First-principles data

r2SCAN+rVV10 gives Cs2KBiBr6 (C2/m) a volume of 40 Å³ per atom. r2SCAN+U predicts that SrMoO3 (P21/m) has a density of 5.99 g/cm³ and an energy above competing phases of 5 meV/atom. Measurements on SrMoO3 (cubic perovskite, Pm-3m) find a density of 6.127 g/cm³ (theoretical density). DFT-r2SCAN predicts that KCaAu2P2 (P-3m1) has a shear modulus of 29 GPa and a Young's modulus of 74 GPa. DFT-r2SCAN gives SrZnOSe (P6_3mc) a theoretical band gap of 2.6 eV. DFT-r2SCAN gives MnTcO4 (Pnc2) a magnetic moment of 0.0 μB per atom. DFT-r2SCAN gives MnTi3N4 (Pm-3m) a density of 5.60 g/cm³, an energy above competing phases of -3 meV/atom, a cohesive energy of 6.16 eV/atom and a states at Fermi level of 0.38 per eV per atom. r2SCAN+rVV10 predicts that Y3BiThSe5 (Cmmm) has a density of 5.90 g/cm³, an energy above competing phases of 294 meV/atom and a cohesive energy of 5.19 eV/atom. r2SCAN+rVV10 predicts that Cs2TaBr4F2 (C2/m) has a density of 4.68 g/cm³, an energy above competing phases of 21 meV/atom and a cohesive energy of 4.13 eV/atom. DFT-r2SCAN predicts that LiAc2TaO6 (C2/m) has a volume of 13 Å³ per atom. r2SCAN+rVV10 gives Ca3U2Cl12 (P-3) (remark: the magnetic order is undecided) a magnetic moment of 0.4 μB per atom. PBE against the same mixture gives LiSnF3 (R3m) (compare: mixture) an energy in PBE above the mixture of its competing phases of 12 meV per atom. DFT-r2SCAN gives double perovskite Ba2ZnMoO6 a density of 6.62 g/cm³, an energy above competing phases of -6 meV/atom and a cohesive energy of 5.41 eV/atom.